Calculated properties

* anatase hafnia(001) slab, film 7.8 angstroms in thickness: DFT-PBEsol ionization energy 6.0 eV
* CGeSi4 in Pm, No. 6: WC DOS near E_F (about ±0.4 eV) 0.226 states/eV per atom
* δ-GaSe in P63mc, sheet, 3 layers: PBEsol+D3(BJ) hole effective mass (harmonic mean over directions) 2.545 m0
* tetragonal cesium superoxide(001) slab in I4/mmm, No. 139, film 7.1 angstroms in thickness: DFT-PBEsol γ_surf 0.1 J/m^2
* LaOS(110) slab in Cmce, No. 64, film 8.1 angstroms in thickness: DFT-PBE electron affinity 1.8 eV
* hcp cadmium metal, substitutional Ag atom (AgCd), +2% equibiaxial strain parallel to (0001), Ag doping level 4.17%: optB88-vdW DOS near E_F (about ±0.4 eV) 0.340 states/eV per atom
* CoRuSi2 in P4/mmm, No. 123: DFT-PBE ΔE_f -0.5 eV per atom
* Ge2PdPt(010) slab in Pmc2_1, No. 26, film 18.5 angstroms in thickness: DFT-PBEsol γ_surf 1.9 J/m^2
* FeB-type titanium monosilicide(001) slab, film 7.5 angstroms in thickness: WC (remark: doubtful: it includes the strain energy of another functional's geometry) γ_surf 2.6 J/m^2
* S5Se2Sn4Te in Cm, No. 8: SCAN (remark: doubtful: it includes the strain energy of another functional's geometry) ΔE_f -0.4 eV per atom
* Cd2SSe in P3m1, As substituting for S (site 2 of 2), 25% As: PBE+D3(BJ) (remark: doubtful) net magnetic moment of the simulation cell (spin only) 0.177 μ_B, maximum site-projected spin moment 0.050 μ_B
* full-Heusler Co2GaMn: DFT (r2SCAN) DOS near E_F (about ±0.4 eV) 0.728 states/eV per atom, spin polarization ratio near the Fermi energy 16.17 %, maximum site-projected spin moment 2.885 μ_B; vs expt.: ordered moment = 3 μB (L21, for Mn)